Ni(EtCp)2 adsorbed on Ni/Si-terminated NiSi(111) precovered with 2.6 H per nm² (1.54 nm² cell) was studied in rev-vdW-DF2, where its minimum adsorbate–surface C–Si distance equals 1.96 Å, its longest intra-adsorbate C-C bond length equals 1.55 Å and its maximum Ni-C bond length within the adsorbate equals 2.15 Å.
Rhodium diffusing by the vacancy mechanism in orthorhombic iridium monosilicide (space group Pnma, no. 62) (at an Ir lattice site with a paired Ir vacancy, cell axes ordered b < a < c, rich limits bounded by the pure elements or by spontaneously forming vacancies, no competing compounds included) was studied in r2SCAN meta-GGA (remark: this method missed its lab check; an upper bound; diffusion in real samples may be far faster), where its diffusion activation energy at the equilibrium vacancy concentration under Ir-rich conditions equals 4.71 eV and its diffusion activation energy at the equilibrium vacancy concentration under Si-rich conditions equals 3.25 eV.